Within r²SCAN+rVV10, the etch step (*O)3Si(CF3) + H2O(g) → (*O)3Si(OH) + CHF3(g) (H2O replacing CF3) on hydroxylated α-cristobalite SiO2(101) (4.9 OH/nm², single silanols) (1.63 nm² cell) is found to have a slab HOMO energy vs. vacuum after reaction, with any gas-phase product removed of -8.31 eV, a bottom of the slab's unoccupied states relative to vacuum at the end of the step, with any evolved gas removed of -1.60 eV and a Δμ⊥ per cell (outward positive, post-step minus pre-step surface, any gas product gone) of 0.15 e Å.